At the r²SCAN level, TiVW2N2 (space group C2221) (-3% biaxial strain in the (001) plane) shows a longest W–X distance (X = first-shell neighbor) of 2.130 Å and an out-of-plane strain ε⊥ for the (001) orientation of 2.176 %.
According to PBE+D3, hcp Ag (space group P63/mmc, #194) has a density of states within about 0.2 eV of the Fermi energy of 0.287 states/eV per atom and a structural energy difference ΔE relative to the fcc phase of 2.75 meV per atom.